Simulation summary

Q: What does DFT (r2SCAN) give for Cu2 O2 Sr1 in #141 (under biaxial strain of -1% in the (100) plane)?
A: The harmonic average of the effective mass of holes over crystal directions is 0.786 m_e, the strain energy E<sub>s</sub> is 1.930 meV atom⁻¹ and the mean biaxial stress (tension positive) is -1.914 GPa.

Q: What does revTPSS give for InTlF6 in R-3 (remark: doubtful)?
A: The harmonic average of the effective mass of holes over crystal directions is 2.202 m_e.

Task: estimate the BEEF-vdW result for Ba1 O8 Sb2 Si1 in #12 (same cell size and shape as BaSiP<sub>2</sub>O<sub>8</sub>) (remark: doubtful).
Answer: harmonic average of the effective mass of holes over crystal directions 1.454 m_e

Task: estimate the DFT (r2SCAN) result for Cd1 Mg7 S6 Se2 in #156 (under biaxial strain of +3% in the (0001) plane).
Answer: harmonic average of the effective mass of holes over crystal directions 0.775 m_e, strain energy E<sub>s</sub> 13.19 meV atom⁻¹ and mean biaxial stress (tension positive) 2.932 GPa